Computed values

We ran PBEsol on ordered GeS0.5Te0.5 in Pm (+1% biaxial strain parallel to (001)) and found that its longest Ge–neighbour distance in the first coordination sphere is 2.545 Å and its strain component in the direction normal to (001) is -0.077 %.
When intermetallic LaNi2Sn2 in I4/mmm (at a pressure of 2 GPa) is calculated with MACE-MPA-0 (machine-learned potential), the atomic volume is 20.8 Å^3/atom.
We ran rev-vdW-DF2 on C2PbSi2Sn in P3m1 (uniaxial [0001] strain of -3.6%) and found that its mean transverse strain ε_trans is 0.169 %.
We ran PBEsol on L10 NiCu in P4/mmm (remark: without LO-TO splitting) and found that its highest Γ-point phonon frequency is 294 1/cm.
When tetragonal perovskite barium metatitanate is calculated with PBE, the calculated minimum direct band gap is 2.384 eV. Experiment gives it a smallest direct gap of 3.05 eV (298 K, optical absorption).
We ran MACE-MPA-0+D3(BJ) (machine-learned potential) on Ba2ScNbO6 in Pmm2 and found that its ΔEf is -3.25 eV atom⁻¹.
When Al4As4In3P3 in R3m (uniaxial [0001] strain of +0.8%) is calculated with r²SCAN, the ΔE vs. the undeformed cell is 0.614 meV atom⁻¹ and the uniaxial stress (tension positive) is 1.022 GPa.
When Al3As4Ga3N2 in P3m1 (constrained to the In3Al3N2As4 lattice) is calculated with PBEsol, the density of states within about 0.4 eV of the Fermi energy is 0.119 states/eV per atom.
When the magnesium indium aluminum oxide MgInAlO4 in R3m (at a pressure of 4.5 GPa) is calculated with PBE (remark: without LO-TO splitting), the highest Γ-point phonon frequency is 712 1/cm.
We ran PBEsol on GaP2Sb in P3m1 and found that its density of states within about 0.2 eV of the Fermi energy is 0.371 states/eV per atom.
When cubic perovskite CsCdF3 in Pm-3m is calculated with r²SCAN, the electron effective mass is 0.42 m_0.
When Cu2GaAlO4 in P-3m1 is calculated with MACE-MPA-0+D3(BJ) (machine-learned potential), the polycrystalline shear modulus in the Voigt-Reuss-Hill approximation is 65.32 GPa, the Hill Young's modulus EH is 172.9 GPa, the elastic stiffness constant C11 is 248.2 GPa, the elastic stiffness constant C12 is 85.56 GPa, the elastic stiffness constant C13 is 96.08 GPa and the elastic stiffness constant C33 is 485.4 GPa.
We ran PET-OMat-S (machine-learned potential) on CGeSn in Imm2 and found that its ΔEf is 0.58 eV atom⁻¹.
We ran optB86b-vdW on PbSiGe2 in P3m1 (remark: doubtful: it includes the strain energy of another functional's geometry) and found that its ΔEf is 0.28 eV atom⁻¹.
When ordered Sn0.125Si0.375Ge0.5 in Pmm2 (-3% biaxial strain parallel to (001)) is calculated with PBEsol, the ΔE vs. the undeformed cell is 17.85 meV atom⁻¹ and the average in-plane stress (tensile positive) is -3.970 GPa.
When CNi2S2Te in P21 (-0.5% biaxial strain parallel to (001)) is calculated with PET-OMat-S (machine-learned potential), the atomic volume is 15.6 Å^3/atom.